Simulation summary

We ran r2SCAN on Sc2MgSiC (P4/mmm) and found that its imaginary part of the interband dielectric function at 0.5 eV is 11, its imaginary part of the interband dielectric function at 0.75 eV is 12, its imaginary part of the interband dielectric function at 1 eV is 18, its imaginary part of the interband dielectric function at 1.25 eV is 18, its imaginary part of the interband dielectric function at 1.5 eV is 17 and its imaginary part of the interband dielectric function at 2 eV is 17. We ran r2SCAN on YZrZn3 (Cmcm) and found that its imaginary part of the interband dielectric function at 0.5 eV is 66, its imaginary part of the interband dielectric function at 0.75 eV is 51, its imaginary part of the interband dielectric function at 1 eV is 30, its imaginary part of the interband dielectric function at 1.25 eV is 22, its imaginary part of the interband dielectric function at 1.5 eV is 16 and its imaginary part of the interband dielectric function at 2 eV is 11. We ran r2SCAN on ScNi4Pt (F-43m) and found that its imaginary part of the interband dielectric function at 3 eV is 11 and its imaginary part of the interband dielectric function at 5 eV is 7.1. When Li2Y2Ge3 (Cmcm) is calculated with r2SCAN, the imaginary part of the interband dielectric function at 0.5 eV is 39, the imaginary part of the interband dielectric function at 0.75 eV is 25, the imaginary part of the interband dielectric function at 1 eV is 18, the imaginary part of the interband dielectric function at 1.25 eV is 15, the imaginary part of the interband dielectric function at 1.5 eV is 15 and the imaginary part of the interband dielectric function at 2 eV is 19. When HfNbAg2Ge4 (P4mm) is calculated with r2SCAN, the imaginary part of the interband dielectric function at 0.5 eV is 23, the imaginary part of the interband dielectric function at 0.75 eV is 37, the imaginary part of the interband dielectric function at 1 eV is 40, the imaginary part of the interband dielectric function at 1.25 eV is 41, the imaginary part of the interband dielectric function at 1.5 eV is 34 and the imaginary part of the interband dielectric function at 2 eV is 30. When Ca2NiZn3Ge4 (P-4m2) is calculated with r2SCAN, the imaginary part of the interband dielectric function at 3 eV is 13 and the imaginary part of the interband dielectric function at 5 eV is 8.7. We ran r2SCAN on Y6GeSi2Se3 (C2/m) and found that its imaginary part of the interband dielectric function at 3 eV is 8.0 and its imaginary part of the interband dielectric function at 5 eV is 7.0. We ran r2SCAN on Y6RhSe3S2 (C2/m) and found that its imaginary part of the interband dielectric function at 3 eV is 5.6 and its imaginary part of the interband dielectric function at 5 eV is 6.1. We ran r²SCAN+rVV10 on Ba3Sr2Au4Zn2 (P-3m1) and found that its imaginary part of the interband dielectric function at 0.5 eV is 56, its imaginary part of the interband dielectric function at 0.75 eV is 40, its imaginary part of the interband dielectric function at 1 eV is 32, its imaginary part of the interband dielectric function at 1.25 eV is 27, its imaginary part of the interband dielectric function at 1.5 eV is 18 and its imaginary part of the interband dielectric function at 2 eV is 8.2. When ScNi5Al2 (I4/mmm) is calculated with r2SCAN, the imaginary part of the interband dielectric function at 3 eV is 14 and the imaginary part of the interband dielectric function at 5 eV is 13. When Cu3Au3Al2 (Immm) is calculated with r2SCAN, the imaginary part of the interband dielectric function at 3 eV is 9.4 and the imaginary part of the interband dielectric function at 5 eV is 4.7. We ran r2SCAN on Sr2PdGa5 (Cmcm) and found that its imaginary part of the interband dielectric function at 0.5 eV is 72, its imaginary part of the interband dielectric function at 0.75 eV is 58, its imaginary part of the interband dielectric function at 1 eV is 41, its imaginary part of the interband dielectric function at 1.25 eV is 39, its imaginary part of the interband dielectric function at 1.5 eV is 32 and its imaginary part of the interband dielectric function at 2 eV is 22.